Crystal & Symmetry & System & Method & Result \\
\hline
Y2Cu2Ga & Cmmm & - & optB88-vdW & density of states N(E) averaged over approximately E_F ± 0.2 eV 0.705 states/eV per atom \\
Ba3O9Y4 & R3 & substitutional Au on the Y site (site 4 of 4), 25% Au substitution & DFT (PBEsol) & unit-cell parameter a 5.988 Å \\